Calculated properties

Compound; Symmetry; System; Functional; Remark; Result
amorphous Si3N4 with surface densities of 4.3 NH2 and 4.3 NH per nm²; -; reaction N-H* + WOCl4 → N-WOCl3* + HCl, lateral cell area 1.16 nm², under 10 Pa of gas; transition-state theory on HSE06-D3(BJ)//r²SCAN+rVV10; "r2SCAN+rVV10 missed its lab check on sticking probabilities; its edge-sharing tetrahedra may be unusually reactive; one patch of a glass that a learned potential made; the saddle may be that of another motion; the slab has a lower form"; "common logarithm of the rate coefficient for the reverse process (per second) at 250 °C 12.1; log10 of the reactive sticking probability at 250 °C 0.0"
4H-SiC; P63mc; F on C's site, in its lowest form at each charge; DD-r²SCAN; not checked against measurements; "minimum eigenvalue of the elastic dipole tensor P(q = +1), electron chemical potential at the VBM (positive for a defect that expands the host) -4.6 eV; median eigenvalue of Pij for q = +1 and EF = Ev (positive = lattice expansion) 5.5 eV; largest elastic dipole eigenvalue at charge +1, Fermi energy at the valence-band maximum (positive if the lattice expands) 18.6 eV"